r2SCAN meta-GGA gives a free-standing 2D crystal of MnS$_{2}$ a maximum site-projected spin moment of 3.124 μ_B.

r2SCAN meta-GGA predicts that Co$_{6}$Ni$_{3}$Cu [Amm2, no. 38] has a N(E) within ~0.2 eV of E$_{F}$ of 0.684 states/eV per atom, a spin polarisation of the electronic states near the Fermi level of -60.39 % and a maximum site-projected spin moment of 1.982 μ_B.

HISS gives a neutral vacancy on the Al sublattice (4-fold site) in La$_{2}$Zn$_{5}$Al$_{3}$ [P$\bar{4}$m2, no. 115] (40 atoms per supercell) a N(E) within ~0.4 eV of E$_{F}$ of 0.388 states/eV per atom.

r2SCAN meta-GGA predicts that FrKAu4P2 [I-4m2] has a lattice parameter a of 6.086 Å and a lattice parameter c of 14.17 Å.